Calculated properties

rev-vdW-DF2//r2SCAN+rVV10 gives the reaction Ru(tmm)(CO)3 → Ru(tmm)(CO)2* + CO (Ru(tmm)(CO)3 = tricarbonyl(trimethylenemethane)ruthenium) at a full inhibitor layer of trichloro(propyl)silane (bound by Si(nPr)Cl3 + H* → SiC3H7Cl2* + HCl; 2.6 per nm²) on amorphous Si₃N₄ film surface with NH₂ and NH site densities of 4.3 and 4.3 nm⁻², respectively (in-plane cell area 1.16 nm²) (remark: not checked against measurements; a higher saddle may lie on the way; from a constrained structure, not a true saddle; its edge-sharing tetrahedra may be unusually reactive; one patch of a glass that a learned potential made; the slab has a lower form) a transition-state energy (relative to the separated reactants) of 2.02 eV, an activation barrier (from the adsorbed state) of 2.57 eV and a shift of the transition-state energy by the inhibitor (inhibited less uninhibited surface, each at its best site) of 1.03 eV.